Computed values

RPBE gives Co at the (11-21)[1-100] symmetric tilt grain boundary in hcp Ru (one solute atom per 0.84 nm²) (remark: the same calculation in r2SCAN missed its lab check) a segregation energy from a substitutional site in bulk Ru (negative if bound) (most stable site) of -0.24 eV.